According to r2SCAN, Sr5V3O12F (P63/m) has a ⟨q$_{Bader}$⟩(Sr) of 1.67 e, a ⟨q$_{Bader}$⟩(V) of 2.22 e, a ⟨q$_{Bader}$⟩(O) of -1.18 e and a ⟨q$_{Bader}$⟩(F) of -0.86 e.

At the r2SCAN level, tetragonal Ga$_{2}$AgBa$_{5}$ (I4/mcm, no. 140) shows a ⟨q$_{Bader}$⟩(Ba) of 0.92 e, a ⟨q$_{Bader}$⟩(Ag) of -1.66 e and a ⟨q$_{Bader}$⟩(Ga) of -1.43 e.

According to r²SCAN+U, CuMn3Fe8O16 (R3m) has a ⟨q$_{Bader}$⟩(Cu) of 1.14 e, a ⟨q$_{Bader}$⟩(Mn) of 1.54 e, a ⟨q$_{Bader}$⟩(Fe) of 1.90 e and a ⟨q$_{Bader}$⟩(O) of -1.31 e.

According to r2SCAN, orthorhombic AuNiCa (Imma, no. 74) has a ⟨q$_{Bader}$⟩(Ca) of 1.34 e, a ⟨q$_{Bader}$⟩(Ni) of -0.32 e and a ⟨q$_{Bader}$⟩(Au) of -1.02 e.

At the r²SCAN+U level, monoclinic TiNaO$_{2}$ (C2/m, no. 12) shows a ⟨q$_{Bader}$⟩(Na) of 0.86 e, a ⟨q$_{Bader}$⟩(Ti) of 2.00 e and a ⟨q$_{Bader}$⟩(O) of -1.43 e.

According to r2SCAN, monoclinic lithium metatitanate has a ⟨q$_{Bader}$⟩(Li) of 0.90 e, a ⟨q$_{Bader}$⟩(Ti) of 2.30 e and a ⟨q$_{Bader}$⟩(O) of -1.37 e.

At the r²SCAN+rVV10 level, rhombohedral Ag$_{3}$Na$_{2}$RbAs$_{2}$ (R$\bar{3}$m, no. 166) shows a ⟨q$_{Bader}$⟩(Rb) of 0.73 e, a ⟨q$_{Bader}$⟩(Na) of 0.83 e, a ⟨q$_{Bader}$⟩(Ag) of -0.16 e and a ⟨q$_{Bader}$⟩(As) of -0.96 e.

According to r2SCAN, rhombohedral Am$_{3}$CmZr$_{4}$O$_{14}$ (R$\bar{3}$m, no. 166) has a ⟨q$_{Bader}$⟩(Am) of 2.11 e, a mean net Bader charge per curium atom of 2.16 e, a ⟨q$_{Bader}$⟩(Zr) of 2.68 e and a ⟨q$_{Bader}$⟩(O) of -1.37 e.